DFT results

Crystal	Space group	System	Theory	Remark	Result	experimental value
Ti4ZnSiC2	P-6m2	-	PBEsol	-	V/N 13.0 Å3/atom	-
SnGeSe3	P-31m	-	rev-vdW-DF2	-	enthalpy of formation -0.30 eV/atom	-
CuGa2Te4	P-42m	-	HSE06	-	enthalpy of formation -0.32 eV/atom	-
Mn2Co3Pt4Ni3	P2/m	biaxially strained by +1.5% in the (001) plane	MACE-MPA-0 (machine-learned potential)	-	energy relative to the unstrained structure 3.923 meV per atom; mean in-plane normal stress in the tension-positive convention 3.025 GPa	-
MnCoPd2Ni2	P2/m	+1.5% axial strain in the [010] direction	PBEsol	-	net spin moment 1.17 μ_B/atom	-
BeCd6Se5Te2	R3m	-	r2SCAN	-	theoretical direct band gap 0.394 eV	-
Hf3VN	Pm-3m	-	TM	-	V/N 16.7 Å3/atom	-
Ga6N4PAs	P3m1	-	SevenNet-0 (machine-learned potential)	doubtful: it relaxed to a cell whose proportions differ from the given one's by over 8%	Hill shear modulus 35.08 GPa; VRH Young's modulus 95.04 GPa; C11 147.4 GPa; C12 71.16 GPa; C13 96.68 GPa; C33 172.2 GPa	-
Be8CoIrAl2	P-4m2	ε = +1% along [100], all other strain components zero	LAK	-	theoretical band-gap energy 0.46 eV	-
AuAlTeSe	P4mm	at 4 gigapascals	r2SCAN	-	V/N 21.3 Å3/atom	-
TiCo	Pm-3m	-3.6% axial strain in the [111] direction	WC	-	theoretical band-gap energy 0.00 eV	unstrained TiCo (Pm-3m): band gap 0 eV (a metal, no gap)
Sr2Nb2O7	C2/m	-	HSE06	-	theoretical band-gap energy 5.59 eV	Sr2Nb2O7 (layered perovskite, Cmc21): band gap 4.0 eV
TiSnPtS6	R3	-1% biaxial strain in the (0001) plane	TASK	-	theoretical band-gap energy 1.32 eV	-
Ti5Mo4	P-3m1	biaxially strained by -2.4% in the (10-10) plane	r2SCAN+SOC	-	average DOS within approximately ±0.2 eV of the Fermi level 1.079 states/eV per atom	-
γ-MoC	-	-	PBEsol	-	enthalpy of formation -0.23 eV/atom	formation enthalpy -8.4 kJ/mol (simple hexagonal, 298 K)
Co3Ni3Cu2	Pmn2_1	-	EAM (force field)	-	V/N 11.3 Å3/atom	-